Calculated properties

- Zn<sub>2</sub>SiSb<sub>2</sub>I<sub>2</sub> (P-4m2), (001) face: r2SCAN+D4 ionization potential (IP) 5.31 eV
- strained InAs with ε = +1%: VASP (mBJ) radiative B coefficient 0.221 10⁻¹⁰ cm³/s, log10 of the direct electron-electron-hole Auger recombination coefficient -26.99 cm⁶/s, energy of the lowest X or L valley above the Γ valley 1.05 eV
- C15 Laves phase BaRh<sub>2</sub>: DFT-r2SCAN largest local moment 0.30 μ_B, saturation magnetisation μ_0M_s 0.11 T, Fermi-level spin polarization magnitude 30 %, energy change from FM to the most stable non-FM ordering 4 meV per magnetic atom
- ScCu<sub>4</sub>Al<sub>6</sub>Si<sub>2</sub>H (Imm2): DFT-r2SCAN E<sub>form</sub> -0.10 eV atom⁻¹
- VCoNi2 (Ama2): DFT-r2SCAN E<sub>form</sub> -0.16 eV atom⁻¹
- Ce2AsN2 (I4/mmm): DFT-r2SCAN calculated E<sub>gap</sub> 0.00 eV
- Tl<sub>2</sub>SnO<sub>3</sub> (C2/m): vdW-DF-cx ρ 8.29 g/cm3, formation energy ΔE<sub>cp</sub> relative to the most competing phases 183 meV/atom
- LaAuC (C2/m): r2SCAN+rVV10 ρ 8.83 g/cm3, E<sub>coh</sub> 5.72 eV atom⁻¹, N(E<sub>F</sub>) 0.39 per eV per atom
- Ac<sub>2</sub>Ru (I4/mcm): DFT-PBE ρ 9.75 g/cm3, formation energy ΔE<sub>cp</sub> relative to the most competing phases 124 meV/atom, E<sub>coh</sub> 4.74 eV atom⁻¹, N(E<sub>F</sub>) 1.19 per eV per atom
- LiBaPt (P4/nmm): r2SCAN+rVV10 volume per atom 24.1 Å³ per atom
- TiS<sub>3</sub> (P2<sub>1</sub>/m): r2SCAN+rVV10 E<sub>form</sub> -1.16 eV atom⁻¹
- BaLu2In3 (I4/mmm), (001) surface: DFT-PBE electron work function 2.20 eV
- HS-Si-Si(NH)-OCH<sub>3</sub> dimer configuration at ε = −1%: VASP (PBE, half hole) ΔBE(O 1s) -0.14 eV, Si 2p chemical shift for the left atom 0.50 eV
- Sb in Si(001) at +0.5% strain under H at Δμ = −0.28 eV: VASP (PBE) E<sub>surf</sub> 0.538 J/m2, threshold chemical potential for clearing -0.950 eV, averaged surface stress 0.537 N/m, distance to the nearest phase transition 0.15 eV, energy of the segregated relative to the unsegregated state -1.28 eV
- orthorhombic SiS<sub>2</sub>: DD-r2SCANH calculated E<sub>gap</sub> 5.18 eV
- Os<sub>3</sub>IrB<sub>4</sub> (Pmm2): DFT-r2SCAN volume per atom 10.4 Å³ per atom